Computed values

otherwise hydrogen-terminated Si(110) surface, reaction C2H4(g) → C2H4* (addition to dangling bonds; one C atom bonds to each site) at two top atoms that face each other across a trough (bare Si and bare Si), 1.25 nm² cell / r2SCAN+rVV10 (remark: the saddle may be that of another motion) / C-Si distance at the transition state (a bond that the reaction forms, shorter of two) 1.92 Å / C-Si distance at the transition state (a bond that the reaction forms, longer of two) 3.45 Å / lower bound on the transition state's imaginary frequency 197 cm-1